r2SCAN+rVV10 predicts that α-S [Fddd] has an electrons per atom (filled shells, S 3p) of 4.1 and a band centre from the valence band top (filled shells, S 3p) of -3.44 eV.

r2SCAN predicts that SnRh3 [P63/mmc] has a reflectance (450 nm) of 60 %, a reflectance (550 nm) of 64 %, a reflectance (633 nm) of 64 % and a reflectance (650 nm) of 65 %.

r2SCAN gives Ca8PdN4 [F-43m] a nearest neighbours (Ca–N) of 2.45 Å and a nearest neighbours (Ca–Pd) of 2.65 Å.

r2SCAN gives Ca3As2O8 [R-3m] a hole mass (in the ab plane) of 2.7 m_e and a hole mass (along c) of 5.3 m_e.

r2SCAN gives Tb5Si3B [P63/mcm] a states at the Fermi level of 0.76 per eV per atom.

r2SCAN predicts that InAsO3 [Pnma] has an electrons per atom (filled shells, In 5s) of 0.6, a band centre from the valence band top (filled shells, In 5s) of -6.18 eV, an electrons per atom (filled shells, In 5p) of 0.8, a band centre from the valence band top (filled shells, In 5p) of -4.59 eV, an electrons per atom (filled shells, As 4s) of 1.3 and a band centre from the valence band top (filled shells, As 4s) of -7.09 eV.

r2SCAN predicts that SrHf4As6O24 [R-3] has a shear modulus of 39.2 GPa, a Young's modulus of 93.5 GPa, a Poisson ratio of 0.19, a density of 4.92 g/cm³, a hydrostatic bulk modulus of 46.9 GPa and a universal anisotropy index of 0.94.

r2SCAN gives Np3InNa4N8 [C2/m] a magnetisation of 0.10 T and a spin polarisation at Fermi level of 100 %.

r2SCAN predicts that ZnNiYSi2 [I-4m2] has a field gradient Vzz (Y) of 1.28 ×10²¹ V/m², a field gradient's asymmetry (Y) of 0.00, a field gradient Vzz (Ni) of -0.93 ×10²¹ V/m², a field gradient's asymmetry (Ni) of 0.00, a quadrupole coupling size (Ni) of 3.66 MHz and a highest NQR line (Ni) of 1.83 MHz.

r2SCAN+rVV10 gives Au3Rb2FrP2 [R-3m] a mean Bader basin volume (Fr) of 40.9 Å³, a mean Bader basin volume (Rb) of 26.7 Å³, a mean Bader basin volume (Au) of 27.0 Å³ and a mean Bader basin volume (P) of 29.2 Å³.

r2SCAN predicts that La2Si4CN6 [Pnma] has a mean Bader charge (La) of 2.02 e, a mean Bader charge (Si) of 3.08 e, a mean Bader charge (C) of -2.87 e and a mean Bader charge (N) of -2.25 e.

r2SCAN gives β-ZnNi [Pm-3m] a formation energy of -0.24 eV/atom.

r2SCAN+U shifted to the HSE06 gap predicts that KMoP2O7 [P21/c] has a refractive index at 589 nm (at 17° from a) of 1.71, a refractive index at 589 nm (at 34° from c) of 1.72 and a refractive index at 589 nm (along b) of 1.73.

r2SCAN+rVV10 gives InTl4Br7 [C2/m] a mean Bader basin volume (Tl) of 33.4 Å³, a mean Bader basin volume (In) of 14.9 Å³ and a mean Bader basin volume (Br) of 35.8 Å³.

r2SCAN predicts that Sn2Pd4LaCa [P-6m2] has a plasma frequency of 5.30 eV, a rms Fermi velocity of 6.48 ×10⁵ m/s, a resistivity times mean free path of 12.2 ×10⁻¹⁶ Ω m², a lowest plasma frequency of 4.24 eV, a highest plasma frequency of 5.75 eV and a resistivity times mean free path along best axis of 10.6 ×10⁻¹⁶ Ω m².

r2SCAN predicts that Zn2Pd2Ba [I4/mmm] has a mean Bader basin volume (Ba) of 25.3 Å³, a mean Bader basin volume (Pd) of 22.2 Å³ and a mean Bader basin volume (Zn) of 17.4 Å³.